According to r²SCAN+SOC, a (0 0 1) slab of Ag3Au2 (space group #12) (9.1 Å film) has a density of states within about 0.2 eV of the Fermi energy of 0.316 states/eV per atom.

According to r²SCAN+rVV10, CrRuTa6 (space group #139) has a density of states within about 0.2 eV of the Fermi energy of 0.603 states/eV per atom.